First-principles data

Formula; Symmetry; Case; Theory; Mean interatomic distance between bromine and its 6 nearest neighbouring atoms [angstrom]; Mean interatomic distance between iodine and its 6 nearest neighbouring atoms [angstrom]
K4Cl2IBr; P2/m; 1 + 1 superlattice; LDA; 3.233; 3.308